Task: estimate the r2SCAN result for GaInO3 (R32) (+1.5% uniaxial strain along [0001], other dimensions held).
Answer: mean NN distance 2.040 Å, minimum first-shell coordination distance d_min of In 2.098 Å and longest In–neighbour distance in the first coordination sphere 2.283 Å

Task: estimate the LDA result for ordered Mg0.5Zn0.5Te (P-4m2, #115) (lattice fixed to that of CdZnTe2).
Answer: computed lowest direct bandgap 1.408 eV